DFT results

We ran HSE on Cl on O's site in rutile SnO2 (space group P42/mnm) (charge +1) (remark: its small supercell probably lowers the symmetry; rough, as an atom is too loosely held to be harmonic) and found that its k_stretch(Cl–Sn) for the Sn closest to Cl among those adjacent to it or to its initial site is 9.2 eV/Å², its longitudinal force constant between Cl and each of the 2nd to 3rd nearest Sn atoms neighboring it or its starting site is 8.0 eV/Å² and its k_stretch(Cl–O) for the O closest to Cl among those adjacent to it or to its initial site is 4.3 eV/Å².